r2SCAN with HSE06's shift predicts that non-crystalline lanthanum hafnium oxide (La₀.₆₁Hf₀.₃₉O₁.₆₉₅) (remark: a learned potential made the glass) has a calculated Tauc gap of 5.31 eV and a refractive index at 633 nm of 2.064.
r2SCAN with HSE06's shift predicts that non-crystalline SiZrON (33.9 at.% Si, 3.8 at.% Zr, 36.1 at.% O and 26.2 at.% N) (remark: a learned potential made the glass) has a calculated Tauc gap of 4.00 eV and a refractive index at 633 nm of 1.798.
r2SCAN with HSE06's shift gives non-crystalline tantalum hafnium zirconium silicon oxide (Ta₀.₅₉Hf₀.₁₈Zr₀.₁₈Si₀.₀₅O₂.₂₉₅) (remark: a learned potential made the glass) a calculated Tauc gap of 4.75 eV and a refractive index at 633 nm of 2.075.
r2SCAN with HSE06's shift gives non-crystalline titanium silicon niobium tantalum oxide (Ti₀.₅Si₀.₂₂Nb₀.₁₅Ta₀.₁₃O₂.₁₄) (remark: a learned potential made the glass) a calculated Tauc gap of 4.31 eV and a refractive index at 633 nm of 2.052.
r2SCAN with HSE06's shift predicts that non-crystalline Hf-Sr-O (cation ratio Hf:Sr = 83:17) (remark: a learned potential made the glass) has a calculated Tauc gap of 5.43 eV and a refractive index at 633 nm of 2.033.
r2SCAN with HSE06's shift gives non-crystalline Te-Ge-Si (11 at.% Ge and 5 at.% Si, balance Te) (remark: a learned potential made the glass; this method failed a lab check: Tauc gap, between like materials) a calculated Tauc gap of 0.744 eV.
r2SCAN with HSE06's shift gives amorphous Al34B34Si32 oxide (remark: a learned potential made the glass) a calculated Tauc gap of 6.91 eV and a refractive index at 633 nm of 1.517.
r2SCAN with HSE06's shift predicts that non-crystalline aluminum boron sodium titanium oxide (Al₀.₅₃B₀.₂₈Na₀.₁₄Ti₀.₀₅O₁.₃₈₅) (remark: a learned potential made the glass) has a calculated Tauc gap of 4.36 eV and a refractive index at 633 nm of 1.607.
r2SCAN with HSE06's shift gives non-crystalline Se-As-Sb (24 at.% As and 16 at.% Sb, balance Se) (remark: a learned potential made the glass; this method failed a lab check: Tauc gap, between like materials) a calculated Tauc gap of 1.44 eV.
r2SCAN with HSE06's shift predicts that non-crystalline magnesium silicon oxide (Mg₀.₅Si₀.₅O₁.₅) (remark: a learned potential made the glass) has a calculated Tauc gap of 5.84 eV and a refractive index at 633 nm of 1.576.
r2SCAN with HSE06's shift gives non-crystalline Ge-Te-Si-Sb (31 at.% Te, 17 at.% Si and 16 at.% Sb, balance Ge) (remark: a learned potential made the glass; this method failed a lab check: Tauc gap, between like materials) a calculated Tauc gap of 0.556 eV.
r2SCAN with HSE06's shift gives non-crystalline Si-Al-O (cation ratio Si:Al = 80:20) (remark: a learned potential made the glass) a calculated Tauc gap of 7.05 eV and a refractive index at 633 nm of 1.480.
r2SCAN with HSE06's shift gives non-crystalline S-Ga-As-Se (30 at.% Ga, 25 at.% As and 14 at.% Se, balance S) (remark: a learned potential made the glass; this method failed a lab check: Tauc gap, between like materials) a calculated Tauc gap of 1.57 eV.
r2SCAN with HSE06's shift gives non-crystalline Hf-Zr-Si-O (cation ratio Hf:Zr:Si = 68:19:13) (remark: a learned potential made the glass) a calculated Tauc gap of 5.45 eV and a refractive index at 633 nm of 2.051.
r2SCAN with HSE06's shift predicts that amorphous Zr80Si20 oxynitride with 13% N (remark: a learned potential made the glass) has a calculated Tauc gap of 4.16 eV and a refractive index at 633 nm of 2.168.
r2SCAN with HSE06's shift predicts that non-crystalline barium hafnium tantalum oxide (Ba₀.₅Hf₀.₂₇Ta₀.₂₃O₁.₆₁₅) (remark: a learned potential made the glass) has a calculated Tauc gap of 5.35 eV and a refractive index at 633 nm of 1.901.